We ran r2SCAN with semicore states on an O atom (bonded to 1 In and 2 Ga at 1.86 to 2.13 Å) in amorphous In-Ga-Zn-O (In:Ga:Zn = 1:4:1) (defect-free, quenched sample 8) (remark: such values missed their lab check; a learned potential made the glass) and found that its quadrupole coupling C_Q of ¹⁷O is 5.81 MHz.

We ran LAK on r2SCAN geometries on an O atom (bonded to 3 In and 1 Zn at 2.06 to 2.23 Å) in amorphous In-Ga-Zn oxide (In:Ga:Zn = 2:1:2) (defect-free, quenched sample 5) (remark: such values missed their lab check; a learned potential made the glass) and found that its quadrupole coupling C_Q of ¹⁷O is -3.50 MHz.

We ran LAK on r2SCAN geometries on an O atom (bonded to 3 Ga; 2.63 Å from the defect) at an O vacancy holding two H (charge 0; as two H on metals; the missing O was bonded to 3 Ga; nearest metals Ga at 1.9 Å, Ga at 1.9 Å, Ga at 2.1 Å, Ga at 3.1 Å and Ga at 3.6 Å) in amorphous In-Ga oxide (In:Ga = 1:5) (remark: such values missed their lab check; a learned potential made the glass; the sign means little, as η is near 1) and found that its quadrupole coupling C_Q of ¹⁷O is 2.63 MHz.

We ran HSE06 on r2SCAN geometries on an O atom (bonded to 2 In and 2 Ga; 3.18 Å from the defect) at an O vacancy holding one H (charge -1; as H on metal; the missing O was bonded to 3 Ga; nearest metals Ga at 1.6 Å, In at 2.2 Å, Ga at 2.3 Å, Ga at 2.9 Å and Ga at 3.4 Å) in amorphous In-Ga oxide (In:Ga = 1:2) (remark: such values missed their lab check; a learned potential made the glass; metals trap two of the electrons, and in HSE06 such forms are almost never as stable as charge +1) and found that its quadrupole coupling C_Q of ¹⁷O is 1.81 MHz.

When an O atom (bonded to 1 Ga and 2 Zn; 3.70 Å from the defect) at an O vacancy (charge 0; the missing O was bonded to 4 Zn; nearest metals Zn at 1.5 Å, Zn at 1.8 Å, Zn at 1.9 Å, Zn at 2.5 Å and Zn at 3.3 Å) in amorphous Ga-Zn oxide (Ga:Zn = 1:5) is calculated with HSE06 on r2SCAN geometries (remark: such values missed their lab check; a learned potential made the glass), the quadrupole coupling C_Q of ¹⁷O is 5.38 MHz.

When an O atom (bonded to 2 Ga and 1 Zn at 1.83 to 2.05 Å) in amorphous Ga-Zn-O with Ga:Zn = 1:1 (defect-free, quenched sample 3) is calculated with r2SCAN with semicore states (remark: such values missed their lab check; a learned potential made the glass), the quadrupole coupling C_Q of ¹⁷O is 5.04 MHz.

When an O atom (neighbours Zn at 1.93 Å (which has 4 O), In at 2.14 Å (5 O), In at 2.16 Å (6 O), In at 2.47 Å (5 O); 2.23 Å from the defect) at an O vacancy holding one H (charge -1; as H on metal; the missing O was bonded to 3 In and 1 Zn; nearest metals In at 1.8 Å, In at 2.1 Å, Zn at 2.2 Å, In at 2.3 Å and Ga at 3.2 Å) in amorphous In-Ga-Zn-O (In:Ga:Zn = 2:1:1) is calculated with HSE06 on r2SCAN geometries (remark: such values missed their lab check; a learned potential made the glass; it may ionize in a larger cell; metals trap two of the electrons, and in HSE06 such forms are almost never as stable as charge +1), the quadrupole coupling C_Q of ¹⁷O is -3.62 MHz and the field-gradient asymmetry η is 0.80.

When an O atom (bonded to 1 In and 2 Ga at 1.81 to 2.17 Å) in amorphous In-Ga-Zn-O (In:Ga:Zn = 3:1:1) (defect-free, quenched sample 7) is calculated with LAK on r2SCAN geometries (remark: such values missed their lab check; a learned potential made the glass), the quadrupole coupling C_Q of ¹⁷O is 4.45 MHz.

When an O atom (bonded to 2 In and 2 Ga; 3.88 Å from the defect) at an O vacancy (charge 0; the missing O was bonded to 1 In and 2 Ga; nearest metals In at 1.8 Å, Ga at 1.8 Å, Ga at 2.7 Å, Ga at 3.0 Å and In at 3.6 Å) in amorphous In-Ga-O with In:Ga = 2:1 is calculated with HSE06 on r2SCAN geometries (remark: such values missed their lab check; a learned potential made the glass; the structure isn't a minimum in HSE06; it may ionize in a larger cell), the quadrupole coupling C_Q of ¹⁷O is 1.65 MHz.

When an O atom (bonded to 3 In and 1 Ga at 2.05 to 2.16 Å) in amorphous In-Ga oxide (In:Ga = 3:1) (defect-free, quenched sample 6) is calculated with LAK on r2SCAN geometries (remark: such values missed their lab check; a learned potential made the glass), the quadrupole coupling C_Q of ¹⁷O is -1.75 MHz.

When an O atom (bonded to 1 In and 2 Ga; 3.63 Å from the defect) at an O vacancy holding one H (charge -1; as H on metal; the missing O was bonded to 1 In, 1 Ga and 1 Zn; nearest metals Zn at 1.7 Å, Ga at 1.9 Å, In at 2.6 Å, Ga at 3.0 Å and Ga at 3.4 Å) in amorphous In-Ga-Zn oxide (In:Ga:Zn = 1:2:1) is calculated with r2SCAN (remark: such values missed their lab check; a learned potential made the glass; it may ionize in a larger cell; metals trap two of the electrons, and in HSE06 such forms are almost never as stable as charge +1), the quadrupole coupling C_Q of ¹⁷O is 5.27 MHz and the field-gradient asymmetry η is 0.62.

We ran r2SCAN with semicore states on an O atom (bonded to 2 In and 2 Zn at 1.97 to 2.19 Å) in amorphous In-Ga-Zn-O (In:Ga:Zn = 2:1:3) (defect-free, quenched sample 7) (remark: such values missed their lab check; a learned potential made the glass) and found that its quadrupole coupling C_Q of ¹⁷O is -2.63 MHz.